{"compound": "CuSnO2", "space_group": "P4mm", "system": "ultrathin sheet, thickness of 2 layers", "method": "vdW-DF", "computed band gap E_g [eV]": 0.0}
{"compound": "cubic scandium(III) nitride (001) surface", "system": "4.5 Å thick layer", "method": "r2SCAN meta-GGA", "computed band gap E_g [eV]": 0.9, "expt.": "bulk ScN (Fm-3m): band gap = 0.9 eV"}
{"compound": "Ga2AlSb2As", "space_group": "Cm", "method": "HSE06@PBE", "computed band gap E_g [eV]": 0.7}
{"compound": "HfSnGe2O8", "space_group": "P-1", "method": "WC", "computed band gap E_g [eV]": 2.0}